alpha-hafnium metal (uniaxial strain ε = +2% along [11-20]) was studied in PET-OMAD-S (machine-learned potential), where its strain energy equals 2.728 meV per atom and its uniaxial stress σ (positive in tension) equals 1.988 GPa.

4H-carborundum in P63mc (+2.4% equibiaxial strain in (0001)) was studied in PET-OMAD-S (machine-learned potential), where its strain energy equals 20.34 meV per atom and its mean in-plane stress σ∥ (positive = tensile) equals 12.54 GPa.

Within PET-OMat-S (machine-learned potential), Ge7Si9 in Pm (+1.2% biaxial strain in the (010) plane) is found to have a strain energy of 3.300 meV per atom and a mean in-plane stress σ∥ (positive = tensile) of 1.993 GPa.

Within MACE-MPA-0 (machine-learned potential), tetragonal Bi2SnTe4 in I-4m2 (uniaxial strain ε = +1% along [001]) is found to have a strain energy of 0.769 meV per atom and a uniaxial stress σ (positive in tension) of 0.679 GPa.

Within GFN1-xTB (tight binding), orthorhombic AsGa4N3 in Pmm2 (applied [010]–[100] shear of +0.75%) is found to have a strain energy of 0.080 meV per atom and a τ of 0.229 GPa.

trigonal FeNi5 in P-3m1 (uniaxial strain ε = -2.4% along [0001]) was studied in PET-OMat-S (machine-learned potential), where its strain energy equals 6.594 meV per atom and its uniaxial stress σ (positive in tension) equals -8.144 GPa.

InGa3O6 in Cm (+2.4% biaxial strain in the (100) plane) was studied in CHGNet 0.3.0 (machine-learned potential), where its strain energy equals 5.882 meV per atom and its mean in-plane stress σ∥ (positive = tensile) equals 3.266 GPa.

Within PBE+D3(BJ), monoclinic BiCdClO2 in P21/m (uniaxial [001] strain of +1%, laterally clamped) is found to have a strain energy of 0.432 meV per atom and a uniaxial stress σ (positive in tension) of 0.947 GPa.